- rutile SnO2, Mg at the Sn position, charge +1, spin 3/2, about Cs symmetry, nucleus: Sn with 6 O at 2.02 to 2.20 Å, 2.2 Å from the atom with the most spin, mean of 2 alike: DD-PBE0 on HSE06 geometries (remark: a lower, rearranged state exists; the ground state is unsure; the isotropic part lacks core polarization) isotropic ¹¹⁹Sn hyperfine coupling a 42.3 MHz, axial ¹¹⁹Sn hyperfine coupling b (A∥ = a + 2b) 1.87 MHz